Computed values

Formula  Case  Functional  Quadrupole coupling constant CQ(²⁷Al) [MHz]  Spin density integrated over the atom's Voronoi cell [electrons]
wurtzite AlN  point defect K_Al, charge -1, spin 1/2, about Cs symmetry, nucleus: Al with 4 N at 1.88 to 1.91 Å, 3.19 Å from the atom with the most spin  PBEsol on HSE06 geometries  2.44  0.000